Calculated properties

Crystal  Symmetry  Theory  Result
NiGaO₃  P-1  HSE06  largest magnitude of the magnetisation integrated over one Ni-centred atomic sphere 0.91 μ_B; largest magnitude of the magnetisation integrated over one O-centred atomic sphere 0.10 μ_B
LiSnVCl₆  P-31c  r2SCAN+U shifted to the HSE06 gap  calculated optical absorption onset relative to Eg 0.11 eV; photon energy at which the direct absorption coefficient reaches 10 μm⁻¹ 3.62 eV; direct-transition absorption coefficient α(589 nm) 0.00 per μm; ideal solar conversion efficiency of a 0.5 micron thick PV cell without phonon-assisted absorption 12.3 %
Pd₁₂In₃Ge  P4/mmm  r2SCAN  mean atomic volume 16 Å³/atom
Li₈BaAg₄  I4/mmm  r2SCAN  ε2 at 0.5 eV excluding the intraband (Drude) term 93; ε2 at 0.75 eV excluding the intraband (Drude) term 69; ε2 at 1 eV excluding the intraband (Drude) term 38; ε2 at 1.25 eV excluding the intraband (Drude) term 19; ε2 at 1.5 eV excluding the intraband (Drude) term 10; ε2 at 2 eV excluding the intraband (Drude) term 4.6
TiMnPt₂Ga₂  P-3m1  r2SCAN  real part of the dielectric constant at a wavelength of 633 nm -2.1; Im(ε) at 633 nm 18
CaAu₄Ge₂  C2/m  r2SCAN  E_f -0.3 eV/atom
Sr₂RhPt₃In₄  P-4m2  r2SCAN  incompressibility 90 GPa
NaTl₃Zn₂F₈  P-3m1  HSE06  calculated minimum direct band gap 5.14 eV; calculated band gap including spin-orbit coupling 4.91 eV; calculated min. direct gap (incl. SOC) 4.98 eV